Calculated properties

Lu$_{2}$NiSn$_{6}$ [Cmmm] was studied in DFT-r2SCAN, where its electrons per atom (filled shells, Lu 5d) equals 2.3, its band centre from the Fermi level (filled shells, Lu 5d) equals -2.56 eV, its electrons per atom (filled shells, Lu 4f) equals 14, its band centre from the Fermi level (filled shells, Lu 4f) equals -5.39 eV, its electrons per atom (filled shells, Ni 3d) equals 8.9 and its band centre from the Fermi level (filled shells, Ni 3d) equals -2.16 eV.

Within DFT-r2SCAN, Au5AlBi [P4/mmm] is found to have an electrons per atom (filled shells, Bi 6p) of 3.3 and a band centre from the Fermi level (filled shells, Bi 6p) of -3.26 eV.

Within DFT-r2SCAN, NaGaSiO$_{4}$ [P6$_{3}$] is found to have an electrons per atom (filled shells, O 2p) of 5.1 and a band centre from the valence band top (filled shells, O 2p) of -2.06 eV.

K$_{3}$MnCl$_{6}$ [P2$_{1}$/c] was studied in r2SCAN+U+rVV10, where its electrons per atom (filled shells, K 3p) equals 6.0, its band centre from the valence band top (filled shells, K 3p) equals -11.79 eV, its electrons per atom (filled shells, Mn 3d) equals 5.0, its band centre from the valence band top (filled shells, Mn 3d) equals -3.78 eV, its electrons per atom (filled shells, Cl 3p) equals 5.6 and its band centre from the valence band top (filled shells, Cl 3p) equals -1.78 eV.

Within r2SCAN+rVV10, C$_{28}$H$_{24}$Cl$_{2}$CuN$_{16}$O$_{8}$ [P$\bar{1}$] is found to have an electrons per atom (filled shells, Cu 3d) of 9.3, a band centre from the valence band top (filled shells, Cu 3d) of -2.05 eV, an electrons per atom (filled shells, C 2p) of 2.8, a band centre from the valence band top (filled shells, C 2p) of -5.12 eV, an electrons per atom (filled shells, O 2p) of 4.7 and a band centre from the valence band top (filled shells, O 2p) of -3.33 eV.

Within r2SCAN+U, GdAg$_{2}$FeO$_{4}$ [P$\bar{3}$m1] is found to have an electrons per atom (filled shells, Ag 4d) of 9.7, a band centre from the valence band top (filled shells, Ag 4d) of -2.87 eV, an electrons per atom (filled shells, Gd 5d) of 1.3, a band centre from the valence band top (filled shells, Gd 5d) of -3.25 eV, an electrons per atom (filled shells, Gd 4f) of 7.1 and a band centre from the valence band top (filled shells, Gd 4f) of -2.42 eV.

Zr$_{2}$InSb$_{3}$ [P$\bar{4}$m2] was studied in DFT-r2SCAN, where its electrons per atom (filled shells, Zr 4d) equals 3.2, its band centre from the Fermi level (filled shells, Zr 4d) equals -1.95 eV, its electrons per atom (filled shells, In 5s) equals 1.2, its band centre from the Fermi level (filled shells, In 5s) equals -5.94 eV, its electrons per atom (filled shells, In 5p) equals 2.1 and its electrons per atom (filled shells, Sb 5s) equals 1.6.

Pt$_{7}$Ag$_{4}$ [C2/m] was studied in DFT-r2SCAN, where its electrons per atom (filled shells, Pt 5d) equals 9.0, its band centre from the Fermi level (filled shells, Pt 5d) equals -3.05 eV, its electrons per atom (filled shells, Ag 4d) equals 9.8 and its band centre from the Fermi level (filled shells, Ag 4d) equals -4.46 eV.